First-principles data

Compound; Symmetry; Functional; Result
TiSrCsBr₆; #1; HSE06; magnitude of the largest Ti magnetic moment within atomic spheres 0.87 μ_B
VCs₂F₄; #139; HSE06; magnitude of the largest V magnetic moment within atomic spheres 2.27 μ_B
SrYB₂O₆; #15; HSE06; magnitude of the largest O magnetic moment within atomic spheres 0.17 μ_B
ferrous sulphite; #62; HSE06; magnitude of the largest Fe magnetic moment within atomic spheres 3.49 μ_B
PdNi₂Li₃O₆; #12; HSE06; magnitude of the largest Ni magnetic moment within atomic spheres 1.44 μ_B
Cs2MnBr4; Pnma; HSE06; magnitude of the largest Mn magnetic moment within atomic spheres 4.39 μ_B
GaCu₃Ca₂Sr₂O₉; #46; HSE06; magnitude of the largest Cu magnetic moment within atomic spheres 0.63 μ_B
SrVO(PO4); C2/c; HSE06; magnitude of the largest V magnetic moment within atomic spheres 1.47 μ_B
C₉H₁₂CuN₄O₆; #2; HSE06; magnitude of the largest Cu magnetic moment within atomic spheres 0.75 μ_B
K₂NiCO₇P; #11; HSE06; magnitude of the largest Ni magnetic moment within atomic spheres 1.21 μ_B
Co₃LiNa₄O₈; #12; HSE06; magnitude of the largest Co magnetic moment within atomic spheres 0.93 μ_B
SrCaCu2F8; I-4; HSE06; magnitude of the largest Cu magnetic moment within atomic spheres 0.82 μ_B
MgV₄O₂₀P₄; #2; HSE06; magnitude of the largest V magnetic moment within atomic spheres 0.74 μ_B
RuFeRbCl₆; #5; HSE06; "magnitude of the largest Fe magnetic moment within atomic spheres 4.10 μ_B; magnitude of the largest Ru magnetic moment within atomic spheres 0.13 μ_B"
Nb₂CeCsO₇; #123; HSE06; magnitude of the largest Ce magnetic moment within atomic spheres 0.96 μ_B
RhBi₂S₄; #12; HSE06; magnitude of the largest Rh magnetic moment within atomic spheres 0.55 μ_B